Computed values

heavily B-doped Si₃Ge (P-4m2) with 6.25% substitution on the Ge sublattice (7.5×10²⁰ cm⁻³), ordered-alloy model without spin-orbit coupling, periodic arrangement of neutral dopant atoms, undoped bulk r2SCAN cell dimensions; HSE06 on r2SCAN geometries (remark: this method missed its lab check); calculated hole-induced band gap change in the pristine host (jellium model, equal carrier density): -0.022 eV; hole effective mass from the plasma frequency (undoped host in jellium, same p): 0.343 m_e; unscreened plasma frequency ħω_p (undoped host, same hole density, compensating jellium): 1.74 eV